Calculated properties

| formula | space group | system | observed | method | remark | result |
|---|---|---|---|---|---|---|
| cubic Y2O3 | Ia-3 | interstitial Ag | - | r2SCAN with HSE06 band edges | a lower state may be missing; less sure for a partly filled d or f shell; the carriers may be the host's own; an unsure finite-size correction; a charge may not be stable; the host's gap may be too narrow | (2+/3+) CTL above the VBM 0.62 eV; (2+/3+) CTL below the CBM 5.04 eV |
| tellurobismuthite (Bi<sub>2</sub>Te<sub>3</sub>) | - | F interstitial | - | DFT-HSE06 | a lower state may be missing; spin-orbit coupling matters here, and is left out; this method missed its lab check | (1-/1+) CTL above the VBM 0.28 eV; (1-/1+) CTL below the CBM 0.55 eV |
| β-Si<sub>3</sub>N<sub>4</sub> | - | H interstitial neighboring a C dopant on a Si site, net spin 0 μB at charge +1 and 1 μB at charge 0 | - | HISS | one charge is never the lowest (negative U); this method missed its lab check | (0/1+) CTL above the VBM 3.37 eV; (0/1+) CTL below the CBM 3.26 eV |
| monoclinic HfO<sub>2</sub> | - | Ta dopant on a Hf site | - | G₀W₀@r2SCAN + r2SCAN relaxation energies | spin-orbit coupling matters here, and is left out; less sure for a partly filled d or f shell; the host's gap may be too narrow; not converged with the cell's size; not checked against measurements | (0/1+) CTL above the VBM 4.66 eV |
| Sn_Mo in free-standing monolayer 2H-MoS<sub>2</sub> | - | - | - | r2SCAN+rVV10 | such values missed their lab check | (2-/1-) CTL above the VBM 1.86 eV; (2-/1-) CTL below the CBM -0.09 eV; ε(-1/-2) vs. vacuum -4.30 eV |
| CuAu-I ordered In<sub>0.5</sub>Ga<sub>0.5</sub>As | - | Ga-on-As antisite defect, an ordered alloy, in its lowest form at each charge | - | DFT-r2SCAN | one charge would lose its carrier to a band; not checked against measurements | (1-/0) CTL above the VBM 0.35 eV; linear pressure coefficient of ε(0/-1) − E<sub>VBM</sub> 11 meV/GPa; pressure coefficient of the energy separation from the (0/-1) level up to the CBM 85 meV/GPa |
| manganese atom replacing hafnium in a free-standing 1T-HfSe<sub>2</sub> monolayer | - | - | - | r2SCAN+rVV10 | such values missed their lab check | (1-/0) CTL above the VBM 0.51 eV; (1-/0) CTL below the CBM 0.45 eV; ε(0/-1) vs. vacuum -5.39 eV; (2-/1-) CTL above the VBM 1.03 eV; (2-/1-) CTL below the CBM -0.08 eV; ε(-1/-2) vs. vacuum -4.87 eV |
| m-ZrO<sub>2</sub> | - | Cr dopant on a Zr site, net spin 0 μB at charge +2 and 1 μB at charge +1 | - | DFT-r2SCAN | the same atoms are lower as another defect; the spin is unsure; the host itself traps this carrier about as well; this method missed its lab check | (1+/2+) CTL above the VBM 0.28 eV; (1+/2+) CTL below the CBM 3.87 eV |
| GaAl7N8 | Cm | Mg on Ga's site, an ordered alloy | - | DFT-HSE06 | the host's gap may be too narrow; not checked against measurements | (1-/0) CTL above the VBM 0.64 eV; (1-/0) CTL below the CBM 4.59 eV |
| alpha-Al<sub>2</sub>O<sub>3</sub> | R-3c, No. 167 | Rh dopant on an Al site | - | DFT-HSE06 | less sure for a partly filled d or f shell; the host's gap may be too narrow | (4-/2-) CTL above the VBM 7.67 eV; (4-/2-) CTL below the CBM 0.44 eV |
| zinc-blende GaP | F-43m, No. 216 | Ge dopant on a P site | GaP (F-43m): defect level above the valence band = 0.265 eV (for Ge, acceptor); GaP (zincblende, F-43m): defect level above the valence band = 0.265 eV (for Ge, acceptor, P site) | r2SCAN with HSE06 band edges | this method missed its lab check | (1-/0) CTL above the VBM 0.26 eV; (1-/0) CTL below the CBM 2.00 eV |
| C | Fd-3m, No. 227 | Al interstitial | - | DD-RSH-CAM | a lower state may be missing; not converged with the cell's size; this method missed its lab check | (1-/0) CTL above the VBM 2.58 eV; (1-/0) CTL below the CBM 2.97 eV; (2-/1-) CTL above the VBM 4.70 eV; (2-/1-) CTL below the CBM 0.85 eV |
| 3C-SiC | F-43m | B on C's site next to interstitial H, in its lowest form at each charge | - | DFT-r2SCAN | one charge would lose its carrier to a band; not checked against measurements | (0/1+) CTL above the VBM -0.14 eV; linear pressure coefficient of ε(+1/0) − E<sub>VBM</sub> 1 meV/GPa; pressure coefficient of the energy separation from the (+1/0) level up to the CBM -3 meV/GPa |
| α-MoTe<sub>2</sub> | - | N dopant on a Te site | - | DD-RSH-CAM | a less sure level; this method missed its lab check | (1-/0) CTL above the VBM 0.55 eV; (1-/0) CTL below the CBM 0.59 eV |
| wurtzite InN | P63mc | interstitial Zn | - | r2SCAN with HSE06 band edges + a hydrogenic model with r2SCAN's band mass | an unsure finite-size correction; a lower state may be missing; this method missed its lab check | (1+/2+) CTL above the VBM 0.66 eV; (1+/2+) CTL below the CBM 0.02 eV; (0/1+) CTL above the VBM 0.67 eV; (0/1+) CTL below the CBM 0.01 eV |
| 2H-AlN | - | Ni dopant on an Al site | - | r2SCAN with HSE06 band edges | less sure for a partly filled d or f shell; the host's gap may be too narrow; this method missed its lab check | (0/1+) CTL above the VBM 0.76 eV; (0/1+) CTL below the CBM 4.84 eV; (1-/0) CTL above the VBM 2.65 eV; (1-/0) CTL below the CBM 2.94 eV; (2-/1-) CTL above the VBM 4.78 eV; (2-/1-) CTL below the CBM 0.82 eV |